Simulation summary

hybrid DFT (HSE06) gives Hf on Al's site in Al7BN8 (Cm) (an ordered alloy, on the 4b site with 4 N neighbours at a mean 1.90 Å) (remark: a lower state may be missing; this method missed its lab check on levels) a zero-phonon transition energy for hole capture by the q = 0 defect of 3.74 eV, a Franck–Condon shift for hole capture at charge 0 of 1.06 eV, an average vibrational quantum for hole capture by a center of charge 0 of 82 meV, a lower bound on the electron–phonon coupling strength (Huang–Rhys S) for hole capture at defect charge 0 of 12.8, a classical energy barrier for hole capture by multiphonon emission at charge 0 of 1.70 eV and a peak photon energy emitted if hole capture by the 0 charge state is radiative of 2.68 eV.
r²SCAN+rVV10//rev-vdW-DF2 predicts that an adlayer of NiCp on Ni-terminated δ-Ni2Si(100) (axes b < a < c) (1.05 nm² surface supercell) (remark: not checked against measurements; lies above a mixture of thinner and denser layers in rev-vdW-DF2) has an E_f per adsorbate at 2.9 nm⁻² (average, referenced to Ni(s), CH4(g) and H2(g)) of 5.41 eV.
DFT-PBEsol gives the band of the bend of OH bonded to Si (the 3rd highest in wavenumber of 3 such; one mode per cell) at the reacting site after the step O-H* + SiMe2(NMe2)2 → O-SiMe(NMe2)2* + CH4 on (101) surface of α-cristobalite SiO2 with 4.9 Q³ silanols/nm² (1.6 nm² supercell) (remark: not checked against measurements; the product may have lower forms; less sure, as it couples to atoms that were held; rough, from few k-points) an infrared band strength per cell, summed over the two in-plane axes of 59 km/mol.
ωB97M-V//ωB97X-D3(BJ) predicts that the gas-phase dissociative ionization e⁻ + WCl5(OMe2) → WCl5 + Me2O⁺ + 2 e⁻ (remark: not checked against measurements) has a thermochemical threshold at 0 K of 10.58 eV.